DFT results

formula, system, method, remark, result
AlN, "N-site vacancy (VN), charge +2, spin 1/2, about C3v symmetry, nucleus: Al with 4 N at 1.87 to 1.92 Å, 2.97 Å from the atom with the most spin, mean of 6 alike", DD-PBE0 on HSE06 geometries, "rough, as it's sensitive to the k-mesh; the isotropic part lacks core polarization", ²⁷Al Fermi contact coupling A_iso 7.33 MHz; axial part b of the aluminum-27 hyperfine interaction (A∥ = A_iso + 2b) 0.51 MHz
otherwise H-terminated 4H-SiC(11-20), "band of the C-Si stretch of SiH3 bonded to C (mixed with the motion of the slab's own bonds; one mode per cell) at the reacting site after the step SiH4(g) → SiH3* + H* (at two bonded surface atoms (bare Si and bare C)), 1.1 nm² supercell", DFT (PBEsol), the product may have lower forms, vibrational frequency in the harmonic approximation 747 cm-1
Y-substituted polar orthorhombic HfO2 with Y on 6.25% of cation sites and 1.56% of the O sites vacant to compensate it, "(111) film, 0% biaxial strain, Hf30Y2O63 SQS cell, single domain, axis 1 = long axis, axis 3 ∥ P (fluorite reference)", DFT (LDA), not checked against measurements, stiffness coefficient C44 89 GPa; stiffness coefficient C55 89 GPa; stiffness coefficient C66 127 GPa
"Si(100) slab with F surface coverage of 3.4 atoms per square nanometre, built from the bare p(2×2) surface with buckled dimers", surface unit cell of 1.18 nm², r²SCAN+rVV10, from a provisional projection, "ICOHP(F-Si), mean for added F bonded to 1 Si -8.07 eV; mean BO(F–Si) by ICOBI, added F bonded to 1 Si 0.66"